Formula, Symmetry, System, Functional, Remark, Result
L21 MnNi2Ga, -, -, PET-OMat-S (machine-learned potential), -, cell volume per atom 12.1 Å³/atom
ZrAuLi, #107, -, r²SCAN, -, formation enthalpy -0.29 eV per atom
Ag3SO4F, #215, at p = 16 GPa, HISS, -, theoretical minimum direct band gap 4.864 eV
Y3PdAg2, #123, at p = 1.5 GPa, LDA, -, cell volume per atom 21.1 Å³/atom
In2LuAlSe5S, #1, -, GGA-PBEsol, -, cell volume per atom 23.7 Å³/atom
NbZrTa2Ge2, #107, -, GGA-PBEsol, -, mean density of states in a window of roughly ±0.2 eV centred on EF 0.381 states/eV per atom; Hill-averaged shear modulus GH 68.58 GPa; Young's modulus (Voigt–Reuss–Hill average) 181.9 GPa; elastic stiffness c11 223.5 GPa; elastic stiffness c12 182.3 GPa; elastic stiffness c13 104.4 GPa
Sr2Ag2SeTeF2, #99, -, PET-MAD-S 1.6 (machine-learned potential), without LO-TO splitting, highest Γ-point phonon frequency 266 cm-1
PrInSe2, Amm2, -, HSE, -, cell volume per atom 25.5 Å³/atom
MgZn5S4Se2, #156, -1% (0001) biaxial strain, GGA-PBEsol, -, strain energy Es 1.796 meV/atom; average of the two in-plane principal stresses (tension taken as positive) -1.404 GPa
TiTaCu, #129, -, PET-OMat-S (machine-learned potential), -, elastic stiffness c44 62.02 GPa; Poisson's ratio from the Hill-averaged bulk and shear moduli 0.352; longitudinal sound speed in the polycrystalline material 4.428 km s⁻¹; polycrystalline shear wave velocity 2.115 km s⁻¹; θD from the mean sound velocity 282.6 K
Cs2OsO2F4, #12, +2.4% strain applied along the [001] axis, GGA-PBEsol, doubtful, static relative permittivity 9.0
D022 VNi3, -, +1.6% strain applied along the [001] axis, r²SCAN, -, lowest optical phonon frequency at Γ (imaginary shown as negative) 209.2 cm-1
Mg2Cd3HgSe6, #156, -, PET-OMat-S (machine-learned potential), without LO-TO splitting, highest Γ-point phonon frequency 291 cm-1
Fr6O2IBr, P-6m2, -, AM05, -, theoretical bandgap 1.39 eV
TiIrGe, #194, -, r²SCAN, -, cell volume per atom 14.8 Å³/atom
scheelite-type BiAsO4, -, -, r²SCAN+D3(BJ)-ATM, without LO-TO splitting, highest Γ-point phonon frequency 813 cm-1